- clean c-TaN(100) with a distorted structure, surface Ta atom (bonded to 5 N, and to N of the adsorbate; level with the adsorbate-free surface's top heavy atom) beside adsorbed atomic N, adsorbed at an areal density of 0.65/nm²: r2SCAN ΔSCF on r2SCAN+rVV10 geometries (remark: its lab check passed, but had no case like this; the thin slab distorts; the surface is metastable, as it has a lower form; the slab is probably too thin, so it may be 0.4 eV off; a bond of the surface opens) ΔBE(Ta 4f7/2) vs. the substrate peak -0.89 eV, initial-state component of the Ta 4f7/2 binding energy shift with respect to the substrate line -1.74 eV, final-state relaxation term in BE(Ta 4f7/2) − BE(substrate Ta 4f7/2) 0.85 eV